When a neutral vacant Rb site (VRb) in RbScTe2 [P63/mmc] (32 atoms per supercell, pure elements as reference) is calculated with GGA-PBEsol (remark: doubtful), the E_f is 2.05 eV.

We ran r2SCAN+rVV10 on the (10-10) surface of CoPdSb2 [P-3m1] (10.3 Å film) and found that its E_vac − EF is 4.75 eV.

When a neutral Nb vacancy (site 4 of 5) in Nb12Pd3In [Pmmm] (32-atom cell) is calculated with rev-vdW-DF2, the density of states within about 0.4 eV of the Fermi energy is 1.081 states/eV per atom.

When Ag2SeS3 [Cc] is calculated with GGA-PBEsol (remark: doubtful), the electron effective mass m* is 0.45 m₀.

We ran r2SCAN+D3(BJ) on MgPd3Y2 [P4/mmm] and found that its density of states within about 0.4 eV of the Fermi energy is 0.443 states/eV per atom.

We ran HSE06 on a neutral N interstitial (N_i) in AsBa2NZn [P21/m] (30 atoms per supercell, pure elements as reference) (remark: doubtful: it includes the strain energy of another functional's geometry) and found that its E_f is 0.81 eV.

We ran GGA-PBEsol on ordered Cd0.4Hg0.4Zn0.2S [Cm] and found that its S-wave velocity of the polycrystalline material is 1.795 km/s and its θD^el is 209.5 K.

We ran OFR2 on a neutral vacant Ga site (VGa) in GaMgRh [P31m] (cell size N_atoms = 27) and found that its density of states within about 0.4 eV of the Fermi energy is 0.411 states/eV per atom.